Simulation summary

Q: What does DFT-PBEsol give for chalcopyrite MgSiAs2 in I-42d?
A: The formation energy is -0.3 eV per atom.

Task: estimate the rVV10 result for ZnCu3O4 in Pm-3m.
Answer: density of states within about 0.4 eV of the Fermi level 0.584 states/eV per atom, shear modulus (Hill average) 40.14 GPa, Young's modulus (Hill average) 111.8 GPa, highest zone-centre vibration of the computed cell 425.0 cm⁻¹, Poisson's ratio (Hill average) 0.392 and longitudinal speed of sound in a polycrystal 5.800 km/s

Q: What does DFT (r2SCAN) give for ordered Ba$_{0.5}$Sr$_{0.5}$O$_{2}$ in Cmmm?
A: The electron effective mass is 0.59 electron masses.

Q: What does PET-MAD-S 1.6+D3(BJ) (machine-learned potential) give for ZnGa$_{2}$GeO$_{6}$ in P-3m1?
A: The bulk modulus is 88 GPa.

Q: What does DFT-PBEsol give for Cu2ZnSiS2Se2 in Fmm2 (-3% biaxial strain in the (001) plane)?
A: The volume is 19 Å³ per atom.

Q: What does DFT-PBEsol give for TiPTe in Immm?
A: The density of states within about 0.2 eV of the Fermi level is 0.110 states/eV per atom, the shear modulus (Hill average) is 87.74 GPa, the Young's modulus (Hill average) is 206.3 GPa, the Poisson's ratio (Hill average) is 0.176, the longitudinal speed of sound in a polycrystal is 5.957 km/s and the transverse speed of sound in a polycrystal is 3.737 km/s.

Task: estimate the r2SCAN+D3(BJ) result for Mg$_{2}$Cd$_{2}$Zn$_{2}$SeS$_{5}$ in P1.
Answer: electron effective mass 0.21 electron masses

Q: What does hybrid DFT (HSE06) give for ZrScRh$_{10}$ intermetallic in C2/m (uniaxial ε_[100] = -2.25%, ε$_{⊥}$ = 0)?
A: The computed band gap is 0.0 eV.